First-principles data

| compound | space group | functional | result |
|---|---|---|---|
| Be2GaPN4 | Pnma, no. 62 | r2SCAN | effective electron mass mn* in the direction of lowest mass 0.29 m_e; heaviest principal electron mass 0.65 m_e; energy of the next band above the CBM at the same k-point, relative to the CBM 0.57 eV; smallest vertical gap to the next band up among states near the conduction band edge 0.44 eV; abs(Ec↑ − Ec↓) 0.00 eV; minimum eigenvalue of the hole effective-mass tensor 1.23 m_e |
| ScTaO4 | I4_1md, no. 109 | r2SCAN for the defects, against the other code's G0W0 band edges | p-type Fermi-level pinning energy relative to the G₀W₀ valence band maximum 2.19 eV; n-type pinning energy below the G0W0 conduction band minimum 0.56 eV |
| Cu3Hg2Al3Te8 | P-4 | r2SCAN | total magnetic moment per atom 0.00 μB per atom |
| CuNi14CoTh16N32 | Cm, no. 8 | r2SCAN | mass density 10.33 g/cm3; E_hull (compound itself excluded from the hull) 39 meV per atom; atomization energy per atom 6.09 eV per atom; N(EF) 0.15 per eV per atom |